Formula, Case, Theory, Remark, "Log10 of the prefactor in s⁻¹ (including the zero-point term, 25 °C)", "Log10 of the rate constant in s⁻¹ (once the molecule is beside the bond, 400 °C)", "Log10 of the rate per bond in s⁻¹ (in equilibrium with the gas at 1 bar, 400 °C)", "Log10 of the prefactor in s⁻¹ (including the zero-point term, 400 °C)", "Log10 of the rate constant in s⁻¹ (once the molecule is beside the bond, 900 °C)", "Log10 of the rate per bond in s⁻¹ (in equilibrium with the gas at 1 bar, 900 °C)"
fluorinated silica glass (SiOF) at 7 at.% F (simulated as Si36F8O68), "reaction Si-O + H2O → Si-OH + H-O of one molecule with one Si-O bond, at one 1.62 Å bond picked as typical, with the attacked Si bonded to 4 O, and the leaving O to 2 Si at an angle of 135° to the bond", transition-state theory on r2SCAN+rVV10, not checked against measurements; the glass is a bond-switching model; no tunnelling or back reaction, 13.0, -0.9, -4.1, 12.0, 4.3, 0.1
amorphous GeO2, "reaction Ge-O + HF → Ge-F + H-O of one molecule with one Ge-O bond, at one 1.75 Å bond picked as typical, with the attacked Ge bonded to 4 O, and the leaving O to 2 Ge at an angle of 132° to the bond", transition-state theory on r2SCAN+rVV10, "not checked against measurements; a learned potential made the glass; other bonds change too; rough, as the saddle's unstable mode wasn't resolved; the attacked bond doesn't fully break; no tunnelling or back reaction", 12.3, 6.0, 2.2, 11.5, 8.1, 3.4